{"formula": "orthorhombic AlRbCl4", "sg": "Pnma, No. 62", "xc": "r2SCAN+rVV10", "electron density of states mass [m_e]": 0.42, "effective density of conduction states at 300 K [per cm³]": 6.9e+18, "distance to the next conduction band [eV]": 0.94, "hole mass [m_e]": 4.6, "hole density of states mass [m_e]": 9.0, "effective density of valence states at 300 K [per cm³]": 6.8e+20}
{"formula": "trigonal (CH3NH3)2KRuBr6", "sg": "P-3m1, No. 164", "xc": "r2SCAN+rVV10", "electron density of states mass [m_e]": 3.7, "effective density of conduction states at 300 K [per cm³]": 1.8e+20, "distance to the next conduction band of its spin [eV]": 1.17, "distance to the conduction bottom of the other spin [eV]": 0.94, "hole mass [m_e]": 4.6, "hole density of states mass [m_e]": 5.2}
{"formula": "triclinic C12H11CuIN3S2", "sg": "P-1, No. 2", "xc": "r2SCAN+rVV10", "electron density of states mass [m_e]": 7.6, "effective density of conduction states at 300 K [per cm³]": 5.2e+20, "distance to the next conduction band [eV]": 0.10, "hole density of states mass [m_e]": 18, "effective density of valence states at 300 K [per cm³]": 1.9e+21, "distance to the next valence band [eV]": 0.11}
{"formula": "hexagonal LaSF", "sg": "P63/mmc, No. 194", "xc": "r2SCAN meta-GGA", "electron density of states mass [m_e]": 3.0, "effective density of conduction states at 300 K [per cm³]": 1.3e+20, "distance to the next conduction band [eV]": 0.00, "hole mass [m_e]": 1.4, "hole density of states mass [m_e]": 4.7, "effective density of valence states at 300 K [per cm³]": 2.6e+20}
{"formula": "triclinic Hf2ON2", "sg": "P1, No. 1", "xc": "r2SCAN meta-GGA", "electron density of states mass [m_e]": 0.69, "effective density of conduction states at 300 K [per cm³]": 1.4e+19, "distance to the next conduction band [eV]": 0.59, "hole mass [m_e]": 2.0, "hole density of states mass [m_e]": 3.3, "effective density of valence states at 300 K [per cm³]": 1.5e+20}
{"formula": "monoclinic YCeNa2S4", "sg": "P2/m, No. 10", "xc": "r2SCAN meta-GGA", "electron density of states mass [m_e]": 0.68, "effective density of conduction states at 300 K [per cm³]": 1.4e+19, "distance to the next conduction band of its spin [eV]": 0.03, "distance to the conduction bottom of the other spin [eV]": 0.09, "hole mass [m_e]": 41, "hole density of states mass [m_e]": 14}
{"formula": "orthorhombic Ti2YLaO6", "sg": "Pmc21, No. 26", "xc": "r2SCAN+U", "electron density of states mass [m_e]": 2.6, "effective density of conduction states at 300 K [per cm³]": 1.1e+20, "distance to the next conduction band of its spin [eV]": 0.08, "hole mass [m_e]": 17, "hole density of states mass [m_e]": 14, "effective density of valence states at 300 K [per cm³]": 1.3e+21}
{"formula": "tetragonal LuAsO4", "sg": "I41/amd, No. 141", "xc": "r2SCAN meta-GGA", "electron density of states mass [m_e]": 0.43, "effective density of conduction states at 300 K [per cm³]": 7.2e+18, "distance to the next conduction band [eV]": 2.05, "hole mass [m_e]": 3.3, "hole density of states mass [m_e]": 11, "effective density of valence states at 300 K [per cm³]": 9.8e+20}
{"formula": "trigonal Ti4La4BaO15", "sg": "P-3c1, No. 165", "xc": "r2SCAN meta-GGA", "electron density of states mass [m_e]": 9.2, "effective density of conduction states at 300 K [per cm³]": 7e+20, "distance to the next conduction band [eV]": 0.00, "hole mass [m_e]": 2.9, "hole density of states mass [m_e]": 7.1, "effective density of valence states at 300 K [per cm³]": 4.7e+20}
{"formula": "SnSbF5", "sg": "Cc", "xc": "r2SCAN meta-GGA", "electron density of states mass [m_e]": 4.7, "effective density of conduction states at 300 K [per cm³]": 2.5e+20, "distance to the next conduction band [eV]": 0.24, "hole mass [m_e]": 2.2, "hole density of states mass [m_e]": 2.6, "effective density of valence states at 300 K [per cm³]": 1.1e+20}
{"formula": "trigonal HfCoBr6", "sg": "P-31c, No. 163", "xc": "r2SCAN+U+rVV10", "electron density of states mass [m_e]": 14, "effective density of conduction states at 300 K [per cm³]": 1.4e+21, "distance to the next conduction band of its spin [eV]": 0.52, "hole mass [m_e]": 3.9, "hole density of states mass [m_e]": 7.8, "effective density of valence states at 300 K [per cm³]": 5.5e+20}
{"formula": "NdTaO4", "sg": "P21/c", "xc": "r2SCAN meta-GGA", "electron density of states mass [m_e]": 3.1, "effective density of conduction states at 300 K [per cm³]": 1.4e+20, "distance to the next conduction band [eV]": 0.00, "hole mass [m_e]": 3.7, "hole density of states mass [m_e]": 5.4, "effective density of valence states at 300 K [per cm³]": 3.1e+20}